Relaxed structures from a DFT study of interstitial C at the 30° Shockley partial in C (Fd-3m)

They can include metastable forms and reference structures, such as a clean host or a free molecule. Learned potentials proposed many of the starting structures, and made any amorphous part.

The defect in the dipole's cell (C577, charge -2), relaxed in r2SCAN:
577
Lattice="13.4648 -12.3769 0.6472 12.7765 12.3769 -0.4994 0 0 10.0687" pbc="T T T"
C 7.865 5.924 -0.169
C 10.814 3.854 -0.055
C 15.18 3.861 -0.055
C 16.621 4.382 -0.089
C 16.612 5.913 -0.091
C 9.341 6.43 -0.089
C 18.056 6.431 -0.133
C 9.368 7.979 -0.051
C 9.4 1.786 -0.028
C 13.772 1.802 -0.005
C 10.847 2.312 -0.023
C 12.268 4.369 -0.044
C 12.261 5.91 -0.044
C 13.715 6.423 -0.043
C 13.728 7.962 -0.021
C 10.845 8.487 -0.005
C 15.176 8.472 -0.035
C 15.202 10.012 0.005
C 8.114 -0.29 0.129
C 9.505 0.24 0.069
C 10.919 10.035 0.073
C 12.364 10.546 0.074
C 8.139 -1.853 0.201
C 6.736 -3.941 0.309
C 6.734 -2.454 0.301
C 5.281 -4.429 0.373
C 19.931 -3.881 0.445
C 20.144 -2.344 0.541
C 3.856 -1.858 0.474
C 3.888 -0.279 0.566
C 2.508 0.253 0.634
C 2.63 1.818 0.747
C 21.559 -1.809 0.813
C 25.892 -0.259 0.79
C 24.473 0.272 0.832
C 4.13 2.321 0.805
C 21.552 -0.233 0.939
C 4.162 3.867 0.861
C 21.672 2.388 1
C 21.681 3.91 1.009
C 5.646 4.362 0.976
C 20.24 1.888 1.1
C 8.609 3.844 1.142
C 18.789 4.407 1.098
C 18.783 5.928 1.1
C 7.142 6.425 1.069
C 6.027 -0.435 1.202
C 18.931 -0.239 1.246
C 7.182 1.748 1.153
C 15.948 1.81 1.221
C 8.638 2.297 1.185
C 13.034 2.315 1.246
C 17.379 2.333 1.171
C 13.003 3.856 1.22
C 17.353 3.873 1.152
C 10.074 4.365 1.185
C 14.45 4.372 1.207
C 10.07 5.91 1.186
C 14.44 5.909 1.206
C 11.535 6.424 1.216
C 15.887 6.423 1.183
C 11.554 7.967 1.248
C 15.893 7.955 1.199
C 14.573 -0.255 1.303
C 7.346 0.205 1.348
C 11.653 0.254 1.32
C 16.008 0.266 1.266
C 11.59 1.797 1.258
C 13.015 8.48 1.257
C 13.06 10.025 1.31
C 14.506 10.539 1.3
C 11.754 -10.538 1.401
C 13.209 -10.024 1.396
C 13.24 -8.482 1.432
C 14.702 -7.971 1.444
C 11.784 -4.374 1.44
C 13.229 -3.858 1.424
C 13.192 -2.316 1.386
C 17.634 -2.307 1.421
C 10.281 -1.814 1.407
C 14.635 -1.799 1.367
C 10.223 -0.27 1.351
C 10.349 -7.959 1.472
C 10.352 -6.427 1.477
C 14.713 -6.427 1.456
C 11.798 -5.912 1.454
C 16.178 -5.914 1.483
C 16.171 -4.366 1.462
C 8.883 -3.882 1.49
C 17.643 -3.846 1.499
C 8.857 -2.344 1.457
C 19.128 -1.776 1.492
C 20.241 0.405 1.453
C 19.126 -6.452 1.618
C 7.455 -5.938 1.555
C 7.449 -4.417 1.552
C 6.01 -1.908 1.55
C 20.629 -4.412 1.722
C 4.56 -3.916 1.658
C 4.576 -2.392 1.676
C 4.739 0.215 1.798
C 22.122 -3.889 1.861
C 1.79 -0.268 1.879
C 0.373 0.261 1.921
C 22.223 -2.336 1.998
C 23.677 -1.825 2.007
C 23.76 -0.251 2.085
C 22.377 0.285 2.147
C 4.865 1.768 2.06
C 22.396 1.857 2.214
C 6.385 2.249 2.303
C 19.508 2.438 2.343
C 6.386 3.823 2.287
C 19.503 3.929 2.341
C 20.958 4.421 2.288
C 18.099 1.839 2.423
C 7.864 4.349 2.365
C 16.623 4.381 2.425
C 7.865 5.903 2.357
C 16.613 5.914 2.424
C 9.339 6.422 2.435
C 18.058 6.431 2.383
C 16.73 -0.246 2.541
C 18.13 0.272 2.475
C 9.392 1.783 2.493
C 13.774 1.802 2.509
C 10.843 2.309 2.497
C 15.212 2.321 2.482
C 10.812 3.851 2.464
C 15.182 3.861 2.459
C 12.268 4.368 2.474
C 12.26 5.909 2.475
C 13.716 6.423 2.475
C 9.359 7.971 2.473
C 13.729 7.963 2.499
C 10.834 8.484 2.518
C 15.181 8.475 2.483
C 15.215 10.017 2.523
C 13.915 -10.548 2.642
C 15.382 -2.314 2.639
C 12.449 -1.804 2.632
C 16.839 -1.792 2.632
C 12.398 -0.259 2.582
C 9.465 0.241 2.6
C 13.831 0.259 2.555
C 10.89 10.031 2.592
C 12.348 10.546 2.596
C 11.051 -10.011 2.686
C 15.387 -10.033 2.66
C 11.071 -8.475 2.712
C 15.424 -8.49 2.705
C 12.52 -7.965 2.7
C 12.526 -6.425 2.708
C 9.625 -5.919 2.748
C 13.979 -5.913 2.707
C 9.614 -4.387 2.735
C 13.965 -4.371 2.69
C 11.05 -3.865 2.699
C 15.419 -3.856 2.693
C 11.017 -2.324 2.663
C 8.117 -1.834 2.723
C 8.022 -0.299 2.657
C 16.898 -7.986 2.751
C 8.182 -6.439 2.79
C 16.91 -6.434 2.763
C 18.383 -5.924 2.832
C 18.382 -4.363 2.806
C 6.717 -3.899 2.83
C 6.702 -2.353 2.822
C 5.279 -4.42 2.89
C 19.867 -3.846 2.895
C 19.862 -2.273 2.863
C 3.891 -1.857 2.99
C 3.992 -0.299 3.071
C 2.554 0.248 3.134
C 21.432 -1.784 3.188
C 20.269 0.419 3.17
C 25.879 -0.261 3.32
C 2.641 1.813 3.259
C 4.134 2.312 3.318
C 21.589 -0.226 3.359
C 24.458 0.268 3.361
C 4.163 3.862 3.376
C 20.254 1.894 3.528
C 21.677 2.392 3.497
C 21.684 3.912 3.521
C 5.644 4.359 3.491
C 18.787 4.41 3.623
C 18.782 5.93 3.623
C 7.122 6.443 3.568
C 18.954 -0.209 3.716
C 7.159 1.739 3.681
C 15.942 1.813 3.739
C 8.631 2.289 3.707
C 17.372 2.341 3.69
C 8.604 3.837 3.663
C 13.002 3.856 3.736
C 17.349 3.878 3.672
C 10.071 4.362 3.705
C 14.449 4.372 3.723
C 10.065 5.91 3.705
C 14.439 5.909 3.723
C 11.531 6.424 3.735
C 15.886 6.423 3.699
C 15.891 7.953 3.717
C 14.562 -0.254 3.822
C 11.655 0.254 3.827
C 15.993 0.268 3.788
C 11.591 1.797 3.772
C 13.033 2.315 3.761
C 11.545 7.968 3.766
C 13.009 8.48 3.774
C 13.049 10.024 3.825
C 14.504 10.539 3.813
C 11.748 -10.541 3.923
C 13.205 -10.026 3.917
C 13.223 -3.859 3.938
C 13.182 -2.316 3.895
C 17.577 -2.293 3.934
C 10.283 -1.814 3.918
C 14.617 -1.8 3.875
C 10.229 -0.269 3.858
C 7.268 0.203 3.934
C 13.237 -8.483 3.95
C 10.35 -7.958 3.988
C 14.699 -7.972 3.962
C 10.351 -6.427 3.994
C 14.708 -6.429 3.973
C 11.796 -5.913 3.971
C 16.171 -5.917 3.999
C 11.781 -4.375 3.956
C 16.157 -4.368 3.975
C 8.884 -3.883 4.001
C 17.62 -3.846 4.01
C 8.859 -2.344 3.969
C 19.062 -1.752 3.969
C 19.116 -6.452 4.132
C 7.455 -5.937 4.064
C 7.45 -4.417 4.059
C 20.59 -4.367 4.208
C 4.556 -3.919 4.181
C 4.566 -2.399 4.212
C 5.984 -1.904 4.161
C 22.077 -3.868 4.362
C 1.799 -0.27 4.385
C 4.659 0.222 4.381
C 0.379 0.259 4.427
C 22.102 -2.317 4.466
C 23.606 -1.817 4.505
C 5.97 -0.432 4.525
C 23.692 -0.252 4.611
C 4.843 1.777 4.59
C 22.247 0.289 4.669
C 22.351 1.849 4.73
C 6.377 2.262 4.824
C 6.38 3.829 4.805
C 20.959 4.414 4.804
C 18.107 1.839 4.932
C 19.532 2.35 4.856
C 19.519 3.894 4.854
C 7.857 4.358 4.878
C 16.617 4.388 4.94
C 7.853 5.922 4.866
C 16.61 5.916 4.94
C 9.326 6.435 4.946
C 18.055 6.433 4.899
C 16.74 -0.238 5.04
C 18.194 0.309 4.981
C 9.4 1.784 5.008
C 13.768 1.804 5.025
C 10.846 2.312 5.013
C 15.204 2.325 4.997
C 10.813 3.853 4.981
C 15.178 3.864 4.975
C 12.268 4.369 4.991
C 12.259 5.91 4.991
C 13.714 6.423 4.991
C 9.332 7.99 4.985
C 13.725 7.962 5.015
C 10.813 8.49 5.029
C 15.175 8.472 4.999
C 15.201 10.012 5.04
C 15.346 -2.308 5.141
C 12.445 -1.803 5.15
C 16.77 -1.786 5.124
C 12.388 -0.259 5.099
C 9.505 0.239 5.104
C 13.818 0.26 5.071
C 10.846 10.033 5.101
C 12.329 10.547 5.103
C 13.917 -10.55 5.156
C 11.033 -10.022 5.203
C 15.388 -10.035 5.175
C 11.062 -8.48 5.23
C 15.422 -8.492 5.22
C 12.515 -7.969 5.217
C 12.522 -6.428 5.226
C 13.974 -5.915 5.224
C 13.957 -4.373 5.205
C 11.049 -3.864 5.216
C 15.401 -3.856 5.205
C 11.014 -2.323 5.181
C 8.14 -1.852 5.235
C 8.114 -0.29 5.164
C 16.896 -7.988 5.267
C 8.179 -6.437 5.307
C 16.904 -6.437 5.279
C 9.624 -5.919 5.265
C 18.372 -5.923 5.344
C 9.611 -4.386 5.253
C 18.357 -4.36 5.312
C 6.736 -3.941 5.343
C 6.735 -2.454 5.336
C 19.778 -2.24 5.298
C 5.282 -4.428 5.406
C 19.829 -3.822 5.382
C 3.856 -1.858 5.509
C 3.887 -0.279 5.601
C 21.339 -1.77 5.74
C 2.507 0.253 5.668
C 25.878 -0.263 5.822
C 2.629 1.818 5.782
C 4.128 2.32 5.84
C 21.496 -0.228 5.949
C 24.456 0.263 5.866
C 4.158 3.866 5.896
C 21.662 2.385 6.03
C 21.678 3.909 6.041
C 5.64 4.364 6.008
C 20.221 1.901 6.13
C 18.785 4.415 6.13
C 18.782 5.932 6.133
C 7.11 6.459 6.077
C 6.027 -0.435 6.237
C 7.182 1.749 6.188
C 15.935 1.821 6.249
C 8.637 2.299 6.22
C 17.361 2.363 6.195
C 8.606 3.848 6.176
C 17.344 3.888 6.18
C 10.071 4.369 6.219
C 14.448 4.373 6.241
C 10.063 5.918 6.218
C 14.44 5.909 6.24
C 11.529 6.428 6.248
C 15.887 6.424 6.217
C 15.893 7.955 6.233
C 14.556 -0.25 6.331
C 18.852 -0.191 6.262
C 15.981 0.277 6.293
C 11.59 1.797 6.292
C 13.032 2.316 6.28
C 13.002 3.856 6.254
C 11.543 7.973 6.278
C 13.007 8.482 6.287
C 13.044 10.026 6.336
C 14.499 10.539 6.328
C 11.746 -10.544 6.435
C 13.204 -10.028 6.43
C 13.182 -2.315 6.416
C 17.489 -2.291 6.386
C 10.282 -1.814 6.442
C 14.613 -1.795 6.393
C 18.897 -1.771 6.353
C 10.223 -0.27 6.386
C 7.346 0.205 6.383
C 11.652 0.254 6.354
C 13.236 -8.486 6.466
C 10.347 -7.961 6.506
C 14.697 -7.975 6.479
C 10.35 -6.428 6.511
C 14.705 -6.432 6.49
C 11.796 -5.913 6.488
C 16.163 -5.92 6.515
C 11.782 -4.375 6.475
C 16.142 -4.373 6.488
C 8.884 -3.882 6.525
C 13.224 -3.858 6.457
C 17.581 -3.849 6.509
C 8.858 -2.344 6.492
C 20.2 0.423 6.487
C 19.109 -6.447 6.648
C 7.455 -5.936 6.589
C 7.45 -4.416 6.586
C 6.011 -1.908 6.585
C 20.566 -4.349 6.707
C 4.56 -3.916 6.692
C 4.576 -2.392 6.71
C 4.74 0.216 6.832
C 22.053 -3.854 6.887
C 1.786 -0.268 6.91
C 22.043 -2.326 7.024
C 23.593 -1.821 7.033
C 0.367 0.26 6.952
C 23.733 -0.257 7.116
C 4.865 1.77 7.095
C 22.352 0.276 7.176
C 22.385 1.853 7.24
C 6.385 2.253 7.337
C 6.385 3.831 7.319
C 20.956 4.423 7.321
C 18.071 1.879 7.436
C 19.495 2.456 7.371
C 19.499 3.939 7.374
C 7.858 4.365 7.392
C 7.856 5.934 7.378
C 18.058 6.432 7.418
C 19.484 -2.295 7.535
C 18.071 0.353 7.467
C 9.392 1.785 7.527
C 13.772 1.804 7.545
C 10.843 2.31 7.531
C 15.208 2.325 7.517
C 10.811 3.854 7.496
C 15.18 3.863 7.495
C 12.267 4.369 7.507
C 16.621 4.385 7.461
C 12.259 5.911 7.506
C 16.612 5.915 7.46
C 9.331 6.44 7.46
C 13.715 6.424 7.507
C 9.347 7.995 7.497
C 13.727 7.965 7.529
C 10.826 8.493 7.543
C 15.18 8.475 7.514
C 16.776 -1.775 7.647
C 12.397 -0.258 7.618
C 16.694 -0.22 7.561
C 9.466 0.242 7.635
C 13.827 0.261 7.591
C 10.876 10.037 7.613
C 15.212 10.017 7.553
C 12.34 10.548 7.615
C 13.912 -10.549 7.675
C 11.044 -10.015 7.716
C 15.384 -10.034 7.695
C 11.067 -8.476 7.746
C 15.42 -8.492 7.739
C 12.518 -7.966 7.734
C 12.524 -6.426 7.744
C 13.977 -5.913 7.743
C 13.963 -4.371 7.728
C 11.052 -3.864 7.735
C 15.412 -3.852 7.729
C 11.019 -2.324 7.7
C 15.355 -2.305 7.67
C 12.451 -1.803 7.671
C 8.023 -0.299 7.692
C 16.893 -7.987 7.785
C 8.182 -6.438 7.824
C 16.902 -6.438 7.798
C 9.625 -5.918 7.782
C 9.615 -4.387 7.77
C 18.348 -4.368 7.825
C 19.759 -3.767 7.828
C 8.117 -1.834 7.758
C 18.364 -5.924 7.862
C 5.279 -4.42 7.925
C 6.717 -3.899 7.865
C 6.702 -2.353 7.857
C 3.89 -1.857 8.022
C 3.992 -0.299 8.104
C 2.554 0.249 8.166
C 20.248 0.432 8.156
C 25.875 -0.26 8.347
C 2.641 1.814 8.293
C 21.586 -0.189 8.425
C 24.455 0.27 8.391
C 4.135 2.314 8.352
C 4.164 3.867 8.409
C 21.409 -1.688 8.54
C 20.244 1.9 8.549
C 21.672 2.393 8.529
C 5.647 4.369 8.524
C 18.875 -0.14 8.626
C 21.683 3.912 8.554
C 7.128 6.474 8.59
C 18.923 -1.631 8.667
C 7.16 1.742 8.714
C 8.63 2.293 8.738
C 17.369 2.346 8.726
C 8.604 3.845 8.692
C 17.348 3.88 8.711
C 10.071 4.367 8.735
C 18.787 4.41 8.66
C 10.066 5.915 8.733
C 18.782 5.93 8.659
C 15.886 6.422 8.735
C 15.992 0.272 8.826
C 11.592 1.798 8.808
C 15.941 1.816 8.779
C 13.034 2.316 8.797
C 13.003 3.856 8.771
C 14.449 4.372 8.758
C 14.44 5.909 8.757
C 11.533 6.426 8.764
C 11.552 7.97 8.793
C 15.891 7.953 8.752
C 13.013 8.481 8.803
C 14.506 10.539 8.841
C 13.203 -10.025 8.95
C 13.191 -2.315 8.94
C 17.56 -2.264 8.941
C 14.628 -1.796 8.921
C 10.23 -0.268 8.893
C 14.565 -0.251 8.864
C 11.657 0.254 8.864
C 13.055 10.025 8.851
C 11.745 -10.54 8.954
C 13.237 -8.482 8.984
C 10.35 -7.958 9.022
C 14.7 -7.97 8.997
C 10.352 -6.427 9.028
C 14.711 -6.425 9.009
C 11.798 -5.912 9.006
C 16.175 -5.911 9.036
C 11.784 -4.374 8.993
C 16.17 -4.359 9.018
C 8.885 -3.883 9.036
C 13.228 -3.857 8.978
C 17.64 -3.825 9.044
C 8.86 -2.344 9.004
C 10.285 -1.814 8.954
C 7.268 0.204 8.967
C 7.455 -5.937 9.099
C 7.45 -4.418 9.094
C 19.12 -6.436 9.162
C 20.613 -4.318 9.25
C 4.555 -3.919 9.215
C 4.565 -2.399 9.246
C 5.984 -1.904 9.195
C 22.119 -3.845 9.402
C 20.15 -1.762 9.353
C 1.8 -0.269 9.416
C 4.659 0.222 9.415
C 0.382 0.261 9.458
C 22.267 -2.294 9.585
C 23.684 -1.81 9.564
C 5.97 -0.431 9.559
C 23.715 -0.24 9.648
C 4.844 1.779 9.623
C 22.265 0.314 9.713
C 22.357 1.859 9.771
C 6.383 3.833 9.837
C 20.96 4.412 9.839
C 6.378 2.264 9.857
C 19.539 2.338 9.891
C 19.522 3.887 9.89
C 7.861 4.361 9.909
C 18.214 0.28 9.994
C 18.12 1.82 9.972
C 15.209 2.322 10.036
C 12.393 -0.259 10.137
C 16.765 -0.243 10.082
C 13.825 0.259 10.111
C 13.919 -10.548 10.189
C 11.036 -10.015 10.238
C 15.39 -10.033 10.209
C 13.969 -4.369 10.245
C 15.425 -3.851 10.25
C 11.017 -2.323 10.218
C 15.387 -2.307 10.202
C 12.45 -1.803 10.189
C 16.84 -1.781 10.181
C 11.065 -8.477 10.264
C 15.426 -8.489 10.254
C 12.518 -7.965 10.252
C 16.902 -7.984 10.301
C 8.18 -6.439 10.342
C 12.526 -6.425 10.261
C 16.915 -6.429 10.315
C 9.624 -5.919 10.299
C 13.98 -5.911 10.26
C 9.612 -4.386 10.287
C 11.05 -3.864 10.252
C 18.392 -5.913 10.382
C 18.41 -4.347 10.368
